{"compound": "Al2O3: α-Al2O3 with 1 C, 1 N and 1 H added, and 1 Al removed, in charge state −1, structure b314bb", "method": "PBEsol", "energy relative to the initial configuration [eV]": -0.44}
{"compound": "Si: silicon with 2 C and 1 H added, and 2 Si removed, in charge state +1, structure 10fa51", "method": "PBEsol", "energy relative to the initial configuration [eV]": 0.15}
{"compound": "AlN: AlN with 1 B, 1 Sc and 1 H added, and 2 Al removed, in charge state −1, structure 5a7275", "method": "r2SCAN", "energy relative to the initial configuration [eV]": -1.96}
{"compound": "Cu: the Cu(111) surface with 1 F and 2 S added, structure 65e818", "method": "PBEsol", "energy relative to the initial configuration [eV]": 0.48}
{"compound": "HfO2: polar orthorhombic HfO2 with 1 Al, 1 La and 1 O added, and 2 Hf removed, in charge state −2, structure 9a4edd", "method": "PBEsol", "energy relative to the initial configuration [eV]": -0.28}
{"compound": "SiC: 4H-SiC with 2 C, 1 F and 1 N added, in charge state +1, structure 1941b6", "method": "PBEsol", "energy relative to the initial configuration [eV]": -0.79}
{"compound": "GaN: GaN with 1 Si added and 2 Ga removed, in charge state −2, structure 5b4d4b", "method": "PBEsol", "energy relative to the initial configuration [eV]": -0.55}
{"compound": "Ru: the Ru(0001) surface with 1 C and 3 O added, structure fdfefa", "method": "PBEsol", "energy relative to the initial configuration [eV]": -0.14}
{"compound": "SiO2: α-quartz with 3 O added, in charge state −2, structure 596c86", "method": "r2SCAN", "energy relative to the initial configuration [eV]": -1.08}